Computed values

## slab model of the tetragonal Hf0.5Zr0.5O2 (001) surface (P42/nmc, free-standing, 6 cation layers), hkl relative to a 3.6 Å × 3.6 Å × 5.2 Å cell, alternating Hf and Zr cation planes, each surface covered with 1 HCl per 26 Å² cell
r2SCAN+rVV10 results
remark: not checked against measurements; the film left that phase as it relaxed, and what it became depends on the search; the bare film is only metastable
reaction energy per HCl taken up by the bare film (negative if exothermic): -2.070 eV

## slab model of the tetragonal HfO2 (112) surface (P42/nmc, free-standing, 8 cation layers), reference cell for hkl: 3.6 × 3.6 × 5.2 Å, adsorbate loading per face: 1 HF per 36 Å²
r2SCAN+rVV10 results
remark: not checked against measurements; the bare film is only metastable; it may have no barrier to the lower form; only metastable
reaction energy per HF taken up by the bare film (negative if exothermic): -3.202 eV